Calculated properties

monoclinic CsI2 (space group C2/m) was studied in r2SCAN+rVV10, where its electron effective mass for density of states calculations equals 4.6 m_0, its conduction band effective density of states N_c at 300 K equals 2.5e+20 per cm³, its spacing of the two lowest CBs equals 2.45 eV, its effective mass of a hole (m*_h) equals 0.39 m_0, its hole DOS effective mass equals 5.4 m_0 and its effective density of states in the valence band at 300 K equals 3.2e+20 per cm³.
Within r2SCAN meta-GGA, monoclinic V32N3 (space group P2/m) (remark: metallic, and in good metals electrons carry most of the heat) is found to have a Pugh ratio (K/G) of 3.65, a longitudinal speed of sound of 6.71 km s⁻¹, a transverse speed of sound of 3.01 km s⁻¹, a mean sound velocity v_m of 3.39 km s⁻¹, a Debye temperature T_D of 434 K and a minimum lattice thermal conductivity κ_min of 1.3 W/mK.